Crystal, Symmetry, Theory, Result, experiment
NbV2O6, "Pc, #7", r²SCAN+U, mass per unit volume 5.02 g/cm3; formation energy with respect to competing phases 4 meV atom⁻¹, -
ZrTaCH, "P-3m1, #164", GGA-PBE, mass per unit volume 9.95 g/cm3; formation energy with respect to competing phases 32 meV atom⁻¹; cohesive energy (E_coh) 6.82 eV atom⁻¹; N(EF) 0.18 per eV per atom, -
RbFe2F7, "Cm, #8", r²SCAN+U, mass per unit volume 4.34 g/cm3; formation energy with respect to competing phases 326 meV atom⁻¹; N(EF) 0.65 per eV per atom, -
CrF3 (chromium(III) fluoride), "I4_132, #214", r²SCAN+rVV10, mass per unit volume 2.53 g/cm3; formation energy with respect to competing phases 134 meV atom⁻¹; cohesive energy (E_coh) 4.60 eV atom⁻¹, "CrF3 (R-3c): density 3.78 g/cm³ (specific gravity, anhydrous), cohesive energy 4.35 eV per atom (heats of formation)"
Fr4Sn2S5, "Cm, #8", r²SCAN, mass per unit volume 4.73 g/cm3; formation energy with respect to competing phases 13 meV atom⁻¹, -
Hf2FeBe, "Fm-3m, #225", r²SCAN, mass per unit volume 11.14 g/cm3; formation energy with respect to competing phases 82 meV atom⁻¹; cohesive energy (E_coh) 5.39 eV atom⁻¹; N(EF) 0.45 per eV per atom, -
Lu4Ru7Ge6, Im-3m, GGA-PBE, mass per unit volume 10.73 g/cm3; formation energy with respect to competing phases -8 meV atom⁻¹; cohesive energy (E_coh) 5.66 eV atom⁻¹; N(EF) 0.75 per eV per atom, -
Y2Co3, Cmce, r²SCAN, mass per unit volume 6.52 g/cm3; formation energy with respect to competing phases 14 meV atom⁻¹; cohesive energy (E_coh) 4.60 eV atom⁻¹; N(EF) 0.68 per eV per atom, -
Cu(OH)F (copper hydroxyfluoride), "P2_1, #4", r²SCAN+rVV10, mass per unit volume 4.62 g/cm3; cohesive energy (E_coh) 3.86 eV atom⁻¹, -
Tm2Ir3Cu, "Cm, #8", r²SCAN, mass per unit volume 15.97 g/cm3; N(EF) 0.681 per eV per atom, -
NbCo4Be2Si2, "P4/mmm, #123", r²SCAN, mass per unit volume 6.90 g/cm3; formation energy with respect to competing phases 189 meV atom⁻¹; cohesive energy (E_coh) 5.02 eV atom⁻¹; N(EF) 0.47 per eV per atom, -
SrMnCoGe2, "P4/nmm, #129", r²SCAN, mass per unit volume 6.09 g/cm3; formation energy with respect to competing phases 49 meV atom⁻¹; cohesive energy (E_coh) 3.92 eV atom⁻¹; N(EF) 0.35 per eV per atom, -
Sr2FeO4, "Cmce, #64", r²SCAN+U, mass per unit volume 5.29 g/cm3, -
Cs4FeN2I2, "Immm, #71", r²SCAN+rVV10, mass per unit volume 3.98 g/cm3; formation energy with respect to competing phases 114 meV atom⁻¹; cohesive energy (E_coh) 3.07 eV atom⁻¹, -
CsNbF3, Pm-3m, r²SCAN, mass per unit volume 5.34 g/cm3; formation energy with respect to competing phases 320 meV atom⁻¹; cohesive energy (E_coh) 4.58 eV atom⁻¹, -
SmPd2O4, "I4_1/a, #88", GGA-PBE, mass per unit volume 8.07 g/cm3; formation energy with respect to competing phases -57 meV atom⁻¹; N(EF) 0.66 per eV per atom, -